[DFT-PBEsol] Mn3Si [Pmmn], neutral Mn vacancy (site 1 of 2), 32-atom cell, Mn-rich (remark: doubtful): ΔEf = 2.07 eV
[DFT (LDA)] monoclinic Mg2Zn3S2Te3 [Cm], neutral vacant zinc site (site 2 of 3), 30-atom simulation cell, with respect to the elemental phases (remark: doubtful: it includes the strain energy of another functional's geometry): ΔEf = 2.44 eV
[DFT-r2SCAN] rhombohedral La2ZnPtO6 [R-3], neutral vacant oxygen site, 30-atom simulation cell, with respect to the elemental phases: ΔEf = 3.00 eV
[DFT-r2SCAN] tetragonal Y2InSn2 [P4/mbm], neutral vacant indium site, 30-atom simulation cell, with respect to the elemental phases (remark: doubtful): ΔEf = 0.28 eV
[DFT-HSE06] Ba8Sr6Ir [R-3], neutral C interstitial, 30-atom cell, from the pure elements (remark: doubtful: it includes the strain energy of another functional's geometry): ΔEf = 1.41 eV
[DFT-HSE06] La2Pd3ZnGe4 [P-4m2], neutral Zn interstitial, 30-atom cell, from the pure elements (remark: doubtful: it includes the strain energy of another functional's geometry): ΔEf = 2.02 eV
[r²SCAN+rVV10] tetragonal Cd7Se5Te2 [I-4m2], neutral vacant selenium site (site 3 of 3), 28-atom simulation cell, with respect to the elemental phases (remark: doubtful: it includes the strain energy of another functional's geometry): ΔEf = 2.83 eV
[DFT-PBEsol] trigonal Hf3ZrSb2As2 [P3m1], neutral hafnium-on-zirconium antisite defect, 32-atom simulation cell, with respect to the elemental phases: ΔEf = 0.42 eV
[r²SCAN+rVV10] hexagonal ZrFe3Ge2 [P63/mmc], neutral vacant germanium site, 36-atom simulation cell, with respect to the elemental phases: ΔEf = 2.04 eV
[PET-OMat-S (machine-learned potential)] tetragonal NiAg2Cu4 [I4mm], neutral nickel-on-copper antisite defect (next to 12 Cu and 1 Ni), 35-atom simulation cell, with respect to the elemental phases: ΔEf = 0.05 eV
[MACE-MPA-0 (machine-learned potential)] monoclinic Ga7AlP7As [Cm], neutral vacant phosphorus site (site 5 of 7), 32-atom simulation cell, with respect to the elemental phases: ΔEf = 2.69 eV
[DFT-r2SCAN] cubic Sc6Ga2O [Fm-3m], neutral gallium-on-scandium antisite defect, 36-atom simulation cell, with respect to the elemental phases: ΔEf = 0.39 eV
[DFT-PBEsol] TiTa2VSi8 [C2], neutral Si vacancy (next to 2 Si, 4 Ta and 2 V), 36-atom cell, from the pure elements: ΔEf = -0.47 eV
[DFT-PBEsol] orthorhombic Mg2PtPd [Cmmm], neutral vacant platinum site, 32-atom simulation cell, with respect to the elemental phases: ΔEf = 2.09 eV
[DFT-HSE06] triclinic Mg2Sc3Ag3 [P-1], neutral silver-on-magnesium antisite defect, 32-atom simulation cell, with respect to the elemental phases (remark: doubtful: it includes the strain energy of another functional's geometry): ΔEf = -0.25 eV
[DFT-HSE06] CsH4AlO2F4 [C2/c], neutral H interstitial, 24-atom cell, from the pure elements: ΔEf = 2.59 eV